DFT results

When Ir(Co) in VCoPtPd intermetallic in I-4m2 (1-in-8 replacement) is calculated with r2SCAN meta-GGA (remark: doubtful), the cell parameter a is 3.819 Å, the unit-cell edge length c is 7.575 Å, the avg. dopant–NN distance (12 neighbors) is 2.706 Å and the relative change in volume per atom is 0.641 %.

We ran PET-OMat-S (machine-learned potential) on the As3 Ga1 In3 P1(010) surface in Cm (film thickness 4.2 Å) and found that its γ_surf is 0.39 J/m².

When BaBi3 intermetallic in Pm-3m is calculated with OFR2 (remark: doubtful), the electronic DOS in a window of about ±0.4 eV centered on the Fermi energy is 0.582 states/eV per atom.

We ran DFT-LDA on Bi substituting for Sn in SnGe5Se5Te in P3m1 (1 in 4) (remark: doubtful: it includes the strain energy of another functional's geometry) and found that its substitution energy E_sub is 0.73 eV.

We ran PET-OMat-S (machine-learned potential) on the (11-20) surface of Ba2NiP in R3m (4.1 Å film) and found that its γ_surf is 0.41 J/m².

We ran MVS on V4NiGa intermetallic in Cmmm and found that its electronic DOS in a window of about ±0.2 eV centered on the Fermi energy is 0.660 states/eV per atom.

We ran SCAN+rVV10 on Si(Ti) (8-fold site) in Ti5Sn3 intermetallic in P63/mcm (1-in-20 replacement) and found that its electronic DOS in a window of about ±0.4 eV centered on the Fermi energy is 0.835 states/eV per atom.

When a neutral Sn vacancy (site 1 of 2) in ScCoSn4 in Fmmm (24-atom cell, from the pure elements) is calculated with PET-MAD-S 1.6 (machine-learned potential), the E_form is 0.82 eV.